Calculated properties

## hexagonal Fe₃LaSi₂ (P6₃/mmc)
r²SCAN results
volume-specific absorption cross-section σ_abs/V of a small sphere in H₂O (400–700 nm): 19 μm²/μm³
volume-specific absorption cross-section σ_abs/V of a small sphere in H₂O (700–1350 nm): 6.2 μm²/μm³